compound	space group	system	theory	remark	total magnetic moment per atom [μB per atom]
ScTiO₃	R3̄c, rhombohedral	-	LDA	-	0.15
Ta₃Fe₃S₈	R3̄m, rhombohedral	on the lattice of Ru3Fe3S8	PBE	doubtful	0.21
YBiCr₂O₆	R3, rhombohedral	+2.4% biaxial strain in the (0001) plane	PBE	-	0.60
H₄FeMnO₄	P2/m, monoclinic	-	HSE06	not the ground state	0.90
BiVSe₄	P2/m, monoclinic	-	PBE+D3(BJ)	-	0.07
KGdCr₂O₆	P4/mmm, tetragonal	-1.5% biaxial strain in the (001) plane	PBE	-	1.10
Ag₂FeC₂O₆	R3̄, rhombohedral	-	r2SCAN	-	0.00
Mg₁₇Gd₆Sn₆C	Fm3̄m, cubic	-	PBE+U	-	0.00
SrNi₂O₃	Pmmn, orthorhombic	-	r2SCAN	-	0.00
CrNbN₂	P6̄m2, hexagonal	spins ferromagnetic	PBE	-	0.16
double perovskite La₂NiRuO₆	-	-	PBE+U	-	0.00
Na2Y2V3O10	I4/mmm	-	PBE+U	-	0.18